Calculated properties

PET-OMat-S (machine-learned potential) predicts that Mn$_4$AuAl$_5$ (P4/mmm) (remark: without LO-TO splitting) has a highest phonon wavenumber at q = 0 (without LO–TO splitting) of 327 1/cm.
r2SCAN+D4 predicts that C$_{14}$H$_{10}$B$_2$Cl$_4$O$_4$ (P-1) (remark: doubtful) has a CBM effective mass of 3.48 m_e.
r²SCAN predicts that TaGeW$_2$Si$_2$ (Amm2) has a density of electronic states g(E) within roughly 0.2 eV on either side of the Fermi level of 0.516 states/eV per atom.
PET-OMAD-S (machine-learned potential) gives Ni3AgIn4 (Im-3m) a volume per atom of 16.0 Å3/atom.
PET-OMAD-S (machine-learned potential) predicts that LaPtPb$_2$Si (I4mm) (-1.2% uniaxial strain along [110]) has an energy difference ΔE with respect to the unstrained lattice of 0.603 meV/atom and a uniaxial tensile stress (negative in compression) of -0.713 GPa.
HSE gives NaInTiF$_6$ (P312) a calculated bandgap energy of 3.28 eV.
r²SCAN gives ScPtCoCu (Pmmm) a net magnetic moment μ of 0.24 Bohr magnetons per atom.
optB88-vdW gives C$_{10}$H$_8$I$_2$N$_2$Pt (C2/c) (remark: doubtful) a CBM effective mass of 2.83 m_e.